BiNaS<sub>2</sub> in P4/mmm | MACE-MPA-0 (machine-learned potential) | volume: 23.4 Å³ per atom
cubic SrTiO3 in Pm-3m, +1.6% biaxial strain in the (001) plane, other dimensions held | LDA | lowest optical phonon at the zone centre (negative if imaginary): -137.1 cm⁻¹ | mean electronic relative permittivity: 6.445; vs expt.: unstrained SrTiO3 (perovskite, Pm-3m): electronic permittivity = 5.2
Co<sub>2</sub>LiO<sub>4</sub> in Imma | PBE | magnetic moment: 0.00 μB per atom
Pd<sub>3</sub>Pt<sub>3</sub>CoMn in P-4m2 | PBE | magnetic moment: 0.97 μB per atom
TiSiO<sub>4</sub> in Pmn2<sub>1</sub> | rigid-ion Morse (force field) | volume: 9.4 Å³ per atom
GaInScN<sub>3</sub> in P3m1, under uniaxial strain of +2.25% in the [1-100] direction | MS2 | computed band gap: 0.76 eV
Al<sub>2</sub>CuTa in I4/mmm | PBEsol | volume: 15.1 Å³ per atom
GaSe, sheet | PBE | electron affinity: 4.01 eV